## NaBiMo₂O₆ (No. 225)
r2SCAN meta-GGA results
shear modulus: 52 GPa
elastic modulus: 143 GPa

## CaYbSi (No. 216)
r²SCAN+rVV10 results
shear modulus: 28 GPa
elastic modulus: 69 GPa

## Ra₆IrAu (No. 146)
r2SCAN meta-GGA results
shear modulus: 5 GPa
elastic modulus: 13 GPa

## LiBa₄CeCd₄P₇ (No. 160)
r2SCAN meta-GGA results
shear modulus: 33 GPa
elastic modulus: 83 GPa

## Mg(VO)2(PO4)2 (P21/c)
r²SCAN+U results
shear modulus: 62 GPa
elastic modulus: 154 GPa

## CsAlSn₄Ge (No. 119)
r2SCAN meta-GGA results
shear modulus: 15 GPa
elastic modulus: 40 GPa

## Ta2MoTc2 (Cmmm)
r2SCAN meta-GGA results
shear modulus: 137 GPa
elastic modulus: 353 GPa

## Si₃Se₅S (No. 84)
r2SCAN meta-GGA results
shear modulus: 3 GPa
elastic modulus: 9 GPa

## KYHf3CN4 (R3m)
r2SCAN meta-GGA results
shear modulus: 99 GPa
elastic modulus: 245 GPa

## YNi₂CuBe₂ (No. 65)
GGA-PBEsol results
shear modulus: 74 GPa
elastic modulus: 189 GPa

## Mn₂ZrAl (No. 225)
r2SCAN meta-GGA results
shear modulus: 50 GPa
elastic modulus: 125 GPa

## BeBCN₃ (No. 176)
r2SCAN meta-GGA results
shear modulus: 75 GPa
elastic modulus: 186 GPa

## CuGaGeSiAs₄ (No. 82)
r2SCAN meta-GGA results
shear modulus: 48 GPa
elastic modulus: 120 GPa

## VReB₂ (No. 109)
r2SCAN meta-GGA results
shear modulus: 227 GPa
elastic modulus: 557 GPa

## Y₇Ac₈ScO₂₄ (No. 2)
r2SCAN meta-GGA results
shear modulus: 67 GPa
elastic modulus: 174 GPa

## Pa₃Ir₃Sb₄ (No. 220)
r2SCAN meta-GGA results
shear modulus: 66 GPa
elastic modulus: 173 GPa

## Mg2CdZn2Se5 (Imm2)
r²SCAN+rVV10 results
shear modulus: 20 GPa
elastic modulus: 55 GPa

## LiBiS₂ (No. 227)
r2SCAN meta-GGA results
shear modulus: 26 GPa
elastic modulus: 66 GPa

## K₂AuBi (No. 63)
r²SCAN+rVV10 results
shear modulus: 8 GPa
elastic modulus: 21 GPa

## Sc₃ZnAl₇Ge (No. 47)
r2SCAN meta-GGA results
shear modulus: 70 GPa
elastic modulus: 168 GPa

## Tb₂Sc₃S₇ (No. 12)
r2SCAN meta-GGA results
shear modulus: 51 GPa
elastic modulus: 128 GPa

## spinel CaCr₂O₄
r²SCAN+U results
shear modulus: 46 GPa
elastic modulus: 125 GPa

## KNb₃O₆F₃ (No. 5)
GGA-PBEsol results
shear modulus: 72 GPa
elastic modulus: 185 GPa

## YCuO2 (P-6m2)
r²SCAN+U results
shear modulus: 38 GPa
elastic modulus: 102 GPa

## LiInSn₂ (No. 123)
r2SCAN meta-GGA results
shear modulus: 10 GPa
elastic modulus: 29 GPa

## Sc₂SbBr₂ (No. 164)
r2SCAN meta-GGA results
shear modulus: 12 GPa
elastic modulus: 31 GPa

## BaLa₂WO₇ (No. 14)
r²SCAN+rVV10 results
shear modulus: 57 GPa
elastic modulus: 146 GPa

## Y2S3 (Pnma)
r²SCAN+rVV10 results
shear modulus: 47 GPa
elastic modulus: 119 GPa

## MgZn4S5 (Cmc21)
r²SCAN+rVV10 results
shear modulus: 31 GPa
elastic modulus: 81 GPa

## Mn₂GaAlSi₂ (No. 99)
r2SCAN meta-GGA results
shear modulus: 147 GPa
elastic modulus: 348 GPa

## (PH₄)Cl·3HF (No. 1)
r²SCAN+rVV10 results
shear modulus: 5 GPa
elastic modulus: 14 GPa

## Hf₂SnO₆ (No. 60)
r2SCAN meta-GGA results
shear modulus: 85 GPa
elastic modulus: 222 GPa